First-principles data

Calculations on TiSnPtSe6 (space group Cm) with PET-OMat-S+D3(BJ) (machine-learned potential) yield a Hill shear modulus of 23.97 GPa and a Hill-averaged Young's modulus of 61.15 GPa.
With DFT (PBEsol), we obtain for Hg4SeTeS2 (space group Pmm2) (remark: doubtful) a Hill shear modulus of 13.46 GPa, a Hill-averaged Young's modulus of 37.19 GPa, a Poisson's ratio from the Hill-averaged bulk and shear moduli of 0.381, a longitudinal wave speed cL in a polycrystal of 2.995 km s⁻¹, a polycrystalline transverse sound velocity of 1.313 km s⁻¹ and a ΘD (elastic) of 144.4 K.
With MACE-MPA-0+D3(BJ) (machine-learned potential), we obtain for ScGaO3 (space group C2/m) a Hill shear modulus of 68.23 GPa, a Hill-averaged Young's modulus of 178.4 GPa, a Poisson's ratio from the Hill-averaged bulk and shear moduli of 0.307, a longitudinal wave speed cL in a polycrystal of 7.349 km s⁻¹, a polycrystalline transverse sound velocity of 3.877 km s⁻¹ and a ΘD (elastic) of 565.2 K.
Calculations on TaW3Mo2 (space group Amm2) with EAM (force field) yield a Hill shear modulus of 128.1 GPa, a Hill-averaged Young's modulus of 332.8 GPa, a largest normal-mode wavenumber at the simulation cell's Brillouin-zone center of 247.8 cm^-1, a ΔE_mix vs. Fmmm W2Mo and Fmmm Ta2Mo of -4.904 meV/atom, a Poisson's ratio from the Hill-averaged bulk and shear moduli of 0.299 and a longitudinal wave speed cL in a polycrystal of 5.304 km s⁻¹.
Calculations on ordered Al0.5In0.25Ga0.25P (space group Pm) with DFT (PBEsol) yield a Hill shear modulus of 41.84 GPa, a Hill-averaged Young's modulus of 107.0 GPa, a ΔE_mix vs. Pm In3GaP4 and Pm Al3GaP4 of 7.739 meV/atom, a Poisson's ratio from the Hill-averaged bulk and shear moduli of 0.278, an empirical Vickers hardness estimate of 6.318 GPa and a longitudinal wave speed cL in a polycrystal of 6.239 km s⁻¹.
Calculations on LiSbSe2 (space group P21/m) with PET-OMat-S (machine-learned potential) (remark: doubtful) yield a Hill shear modulus of 16.59 GPa, a Hill-averaged Young's modulus of 43.27 GPa, a largest normal-mode wavenumber at the simulation cell's Brillouin-zone center of 225.2 cm^-1, a Poisson's ratio from the Hill-averaged bulk and shear moduli of 0.304, a longitudinal wave speed cL in a polycrystal of 3.460 km s⁻¹ and a polycrystalline transverse sound velocity of 1.836 km s⁻¹.
Calculations on TiTa2Co9 (space group P3m1) with SevenNet-0 (machine-learned potential) yield a Hill shear modulus of 40.91 GPa, a Hill-averaged Young's modulus of 114.8 GPa, a C11 of 277.3 GPa, a C12 of 166.8 GPa, a C13 of 151.0 GPa and a C33 of 272.8 GPa.
With MACE-MPA-0 (machine-learned potential), we obtain for GaAl4Sb5 (space group R3m) a Hill shear modulus of 25.30 GPa, a Hill-averaged Young's modulus of 65.46 GPa, a C11 of 91.92 GPa, a C12 of 36.22 GPa, a C13 of 30.38 GPa and a C33 of 97.68 GPa.
With PET-OMat-S (machine-learned potential), we obtain for HfNi4AsP (space group Cmmm) a Hill shear modulus of 70.29 GPa, a Hill-averaged Young's modulus of 187.0 GPa, a largest normal-mode wavenumber at the simulation cell's Brillouin-zone center of 392.9 cm^-1, a ΔE_mix vs. P42/mnm HfNi4As2 and P42/mnm HfNi4P2 of 5.555 meV/atom, a Poisson's ratio from the Hill-averaged bulk and shear moduli of 0.330 and a longitudinal wave speed cL in a polycrystal of 5.352 km s⁻¹.
Calculations on ordered SnTe0.5Se0.5 (space group P4/mmm) with r2SCAN meta-GGA (remark: doubtful) yield a Hill shear modulus of 30.32 GPa, a Hill-averaged Young's modulus of 75.39 GPa, a Poisson's ratio from the Hill-averaged bulk and shear moduli of 0.243, a longitudinal wave speed cL in a polycrystal of 3.800 km s⁻¹, a polycrystalline transverse sound velocity of 2.214 km s⁻¹ and a ΘD (elastic) of 235.9 K.
Calculations on zincblende mercury telluride with PBE+D3(BJ) (remark: doubtful) yield a Hill shear modulus of 5.10 GPa, a Hill-averaged Young's modulus of 14.79 GPa, a C11 of 50.54 GPa, a C44 of 11.70 GPa, a polycrystalline transverse sound velocity of 0.797 km s⁻¹ and a ΘD (elastic) of 83.53 K. Measurements on HgTe (F-43m) find a shear modulus of 14.6 GPa (290 K, Hill average from single-crystal stiffnesses), a Young's modulus of 39.4 GPa (290 K, Hill average from single-crystal stiffnesses), a C11 of 53.6 GPa (cubic), a C44 of 22.2 GPa and a Debye temperature of 143 K (zincblende, T → 0 limit, from elastic constants, ultrasonic pulse superposition).
Calculations on ordered In0.2Ga0.8P0.6As0.4 (space group Cm) with PET-OMAD-S (machine-learned potential) yield a Hill shear modulus of 37.14 GPa, a Hill-averaged Young's modulus of 94.57 GPa, a Poisson's ratio from the Hill-averaged bulk and shear moduli of 0.273, an empirical Vickers hardness estimate of 5.608 GPa, a longitudinal wave speed cL in a polycrystal of 4.985 km s⁻¹ and a polycrystalline transverse sound velocity of 2.785 km s⁻¹.